Simulation summary

Calculations on a MnFe$_{3}$Ni(110) slab (I4mm) (7.9 Å thick film) with HSE06 yield a magnetic moment of 2.67 μB per atom.
Calculations on TaMnGe (P$\bar{6}$2m) with HSE12s yield an electronic density of states near the Fermi level (within about 0.2 eV) of 0.314 states/eV per atom, an electron spin polarization in an energy window around E$_{F}$ of 55.20 % and a maximum site-projected spin moment of 3.827 Bohr magnetons.
With r²SCAN, we obtain for a Zr$_{2}$PdH$_{2}$(100) slab (I4/mmm) (9.5 Å thick film) a surface energy of 1.80 J/m2.
Calculations on a NaGeBiTe$_{3}$(11$\bar{2}$0) slab (P3m1) (4.3 Å thick film) with MACE-MPA-0 (machine-learned potential) yield a surface energy of 0.18 J/m2.